Calculated properties

Crystal & Symmetry & System & Method & Calculated direct band gap [eV] & experimental value \\
\hline
ZrO2 & P42/nmc & (100) surface, 9.0 Å film & HSE06@PBE & 4.967 & ZrO2 (tetragonal, P42/nmc): smallest direct gap = 5.87 eV (film, nanostructure, 5 nm layers in Al2O3 nanolaminate, Al2O3 absorption subtracted, optical transmission and reflection) \\
(11-20)-oriented rhombohedral CdHgTe$_2$ surface & No. 160 & 4.7 Å film & HSE06 & 2.246 & - \\